{"formula": "La2Au4ZnGa3", "sg": "P-4m2", "xc": "r²SCAN", "permittivity at 633 nm (ε1)": -5.7, "permittivity at 633 nm (ε2)": 16}
{"formula": "ZnPd7Sb2", "sg": "I4/mmm", "xc": "r²SCAN", "permittivity at 633 nm (ε1)": -7.7, "permittivity at 633 nm (ε2)": 19}
{"formula": "LaNiSb", "sg": "I41md", "xc": "r²SCAN", "permittivity at 633 nm (ε1)": 3.3, "permittivity at 633 nm (ε2)": 13}
{"formula": "Co2Pr5B6", "sg": "R-3m", "xc": "r²SCAN", "permittivity at 633 nm (ε1)": 14, "permittivity at 633 nm (ε2)": 27}